Computed values

[PBEsol] Al6RuFe in Pmn2_1 (remark: doubtful: two programs disagree under PBEsol): optical constant k at λ = 589 nm = 1.998, real part of the complex refractive index at 193 nm = 1.115
[HSE03] MoW4Nb3 in P4/mmm, neutral antisite tungsten on the niobium sublattice (WNb) (site 1 of 2), 32-atom cell: electronic density of states near the Fermi level (within about 0.4 eV) = 0.435 states/eV per atom
[DD-RSH-CAM] Cd2SSe in Pmm2, tellurium-on-sulfur substitution (TeS) (site 2 of 2), 1 in 6: calculated largest gap near E_F = 1.816 eV, calculated E_gap (HOMO-LUMO) = 1.816 eV
[HSE06] AuAg3Cs6I2 in C2: Au–neighbour distance averaged over the 6 closest atoms = 3.807 Å, Ag–neighbour distance averaged over the 6 closest atoms = 3.912 Å
[PBEsol] TaSe4 in P4/mcc: formation energy from the elements = -0.55 eV/atom
[MACE-MPA-0 (machine-learned potential)] SrGe2O5 in P-1: elastic Debye temperature θ_D = 400.3 K
[HSE06+D3(BJ)] VTeSe4 in C2/m, sheet, 3 layers: highest spin magnetic moment among all atomic sites = 1.762 μ_B
[r²SCAN] VTaGe in P4/nmm: electronic density of states near the Fermi level (within about 0.2 eV) = 0.535 states/eV per atom
[SG4] Zn4P2SbAs5 in Cm (remark: doubtful: it includes the strain energy of another functional's geometry): mixing energy relative to Zn2PSb3 and Zn2PAs3 in the Cmc21 structure = -2.628 meV/atom
[r²SCAN] alpha-V2Cu2O7 (010) surface, 15.2 Å film (remark: not the ground state): highest spin magnetic moment among all atomic sites = 0.684 μ_B
[HSE06] AuBa2Si (11-20) surface in R3m, 4.4 Å film (remark: doubtful): electronic density of states near the Fermi level (within about 0.2 eV) = 0.486 states/eV per atom
[HSE06] Al3Ga5As6Sb2 in Pm: calculated largest gap near E_F = 1.306 eV, calculated E_gap (HOMO-LUMO) = 1.306 eV
[PBEsol] PbGe3 in P-4m2: electronic density of states near the Fermi level (within about 0.4 eV) = 0.129 states/eV per atom
[SG4] V2NiSe4 (010) surface in C2/m, 6.7 Å film: work function φ = 4.85 eV
[r2SCAN+D3(BJ)] In2Al2SSe3 in Pm (remark: doubtful): electron effective mass m* = 0.39 m₀
[r²SCAN] AlInBP3 in P3m1, sulfur-on-phosphorus substitution (SP) (next to 1 B), 1 in 27: unit-cell edge length a = 3.750 Å, lattice parameter c = 9.440 Å, ⟨d_NN⟩ at the dopant site = 2.026 Å, relative change in volume per atom = -0.267 %
[N12] Mg3CdPt6Si2 in R3m (remark: doubtful: it includes the strain energy of another functional's geometry): formation energy from the elements = -0.73 eV/atom
[PBEsol] BiSrBaSbO6 in R3, germanium-on-bismuth substitution (GeBi), 1 in 4 (remark: doubtful): total magnetization of the cell = 0.481 μ_B, highest spin magnetic moment among all atomic sites = 0.091 μ_B
[PBEsol] LaCoPdP2 in P4/nmm: bulk modulus K = 157 GPa
[r²SCAN] AlGa3N2Sb2 in P1, neutral nitrogen vacancy defect (VN) (site 2 of 4), 32-atom cell, from the pure elements: formation energy = 1.80 eV
[HSE06] Na3Fr2Br5 (010) surface in C2/m, 9.3 Å film: calculated minimum direct band gap = 4.769 eV
[HSE06] HgGeF6 in R-3, neutral lithium interstitial (Li(i)), 32-atom cell, from the pure elements (remark: doubtful: it includes the strain energy of another functional's geometry): formation energy = -2.35 eV
[r2SCAN+rVV10] TaMo3Se6Te2 in P3m1, Bi substituting for Se (site 1 of 6), 1 in 18: electronic density of states near the Fermi level (within about 0.4 eV) = 0.339 states/eV per atom, DOS spin polarization near E_F = -2.27 %, total magnetization of the cell = 2.188 μ_B, highest spin magnetic moment among all atomic sites = 0.369 μ_B
[r²SCAN] Al5Cu7Zr in C2, neutral copper vacancy defect (VCu) (site 1 of 3), 26-atom cell, from the pure elements: formation energy = 1.64 eV
[PET-OMat-S (machine-learned potential)] SnPb5Se5S in Pm: volume per atom = 29.3 Å³ per atom
[optB88-vdW] VNb2C2 (001) surface in C2/m, 11.0 Å film: electronic density of states near the Fermi level (within about 0.2 eV) = 0.677 states/eV per atom
[HSE06] ZnCoLa in P-62m: calculated band gap E_g = 0.00 eV
[PBEsol] geikielite (MgTiO3) in R-3, Y substituting for Mg, 1 in 8: substitution energy E_sub = -0.72 eV
[AM05] Ni6MnTa in P4/mmm: net magnetic moment μ = 0.55 μB per atom
[r²SCAN] CuZn3MnZr in R3m: electronic density of states near the Fermi level (within about 0.4 eV) = 0.568 states/eV per atom, DOS spin polarization near E_F = -76.41 %, Voigt–Reuss–Hill shear modulus = 56.97 GPa, aggregate Young's modulus Y (VRH) = 146.3 GPa, largest normal-mode wavenumber at the simulation cell's Brillouin-zone center = 313.7 cm^-1, highest spin magnetic moment among all atomic sites = 3.613 μ_B
[r2SCAN+rVV10] GeTe in Fmmm: unit-cell edge length a = 5.950 Å, b lattice parameter = 5.953 Å, lattice parameter c = 12.13 Å, volumetric mass density = 6.192 g/cc, mean nearest-neighbour distance = 2.772 Å, Ge–neighbour distance averaged over the 6 closest atoms = 2.970 Å [experimental value: GeTe (R3m): density 6.14 g/cm³]
[r²SCAN] In2Ag2Ba (100) surface in P4/nmm, 4.8 Å film (remark: doubtful: the cells may differ in a second way, such as a distortion that only some of them made, so their differences needn't come from the stated change): separation of the film's two opposite outermost atomic planes = 2.739 Å